When Ta₃CN₂ (R32, #155) is calculated with LDA (VWN) (remark: doubtful: it includes the strain energy of another functional's geometry), the formation energy referenced to the P6̄m2 phases of TaN and TaC is -35.13 meV/atom.